{"formula": "monoclinic lanthanum oxysulfate (La2O2(SO4))", "sg": "#15", "xc": "PET-MAD corrected by r²SCAN", "mean linear thermal expansion from 300 K to 1200 K in dynamics under a potential corrected by DFT [10⁻⁶/K]": 14.9, "size of the mean linear thermal expansion from 300 to 1200 K [10⁻⁶/K]": 14.9, "largest less least expansion among the cell's axes, from 300 K to 1200 K, in dynamics under a potential corrected by DFT [10⁻⁶/K]": 6.7}
{"formula": "Sr2InNbO6", "sg": "P21/c", "xc": "PET-MAD corrected by r²SCAN", "mean linear thermal expansion from 300 K to 1200 K in dynamics under a potential corrected by DFT [10⁻⁶/K]": 12.1, "size of the mean linear thermal expansion from 300 to 1200 K [10⁻⁶/K]": 12.1}